* MgSnP$_2$ (space group P$\bar{4}$m2): r2SCAN meta-GGA K$_0$ 64 GPa